{"formula": "WTiO4", "sg": "Cmmm", "case": "+3% biaxial strain in the (010) plane", "xc": "r2SCAN meta-GGA", "near-Fermi-level density of states (DOS, window half-width ≈ 0.2 eV) [states/eV per atom]": 0.689, "average of the two in-plane principal stresses (tension taken as positive) [GPa]": 16.40}